{"formula": "Bi4Ti4Hf", "sg": "I4/m, no. 87", "xc": "r²SCAN", "E_form [eV/atom]": -0.25}
{"formula": "Sn3Ag3Ge2P6", "sg": "I-43m, no. 217", "xc": "r²SCAN", "E_form [eV/atom]": -0.01}
{"formula": "Fe7Ni3", "sg": "C2/m", "xc": "r²SCAN", "E_form [eV/atom]": -0.04}
{"formula": "Cu28La3SiO48", "sg": "P1, no. 1", "xc": "r2SCAN+U", "E_form [eV/atom]": -0.90}
{"formula": "Ba2(O2)F2", "sg": "C2/m", "xc": "r2SCAN+rVV10", "E_form [eV/atom]": -3.18}
{"formula": "MoWTa", "sg": "Fmm2, no. 42", "xc": "r²SCAN", "E_form [eV/atom]": -0.08}
{"formula": "GaIr2Y2", "sg": "C2/c, no. 15", "xc": "r²SCAN", "E_form [eV/atom]": -0.94}
{"formula": "HgAg2GeTe4", "sg": "I-4, no. 82", "xc": "r²SCAN", "E_form [eV/atom]": -0.13}
{"formula": "NbYSi", "sg": "P4/nmm, no. 129", "xc": "r2SCAN+rVV10", "E_form [eV/atom]": -0.73}
{"formula": "MoBa2O5", "sg": "P1, no. 1", "xc": "HSE06", "E_form [eV/atom]": -2.57}
{"formula": "Be15Zn16CaSe32", "sg": "I-4, no. 82", "xc": "B3LYP", "E_form [eV/atom]": -0.96}
{"formula": "Zn2SiSe4", "sg": "I-4, no. 82", "xc": "r²SCAN", "E_form [eV/atom]": -0.69}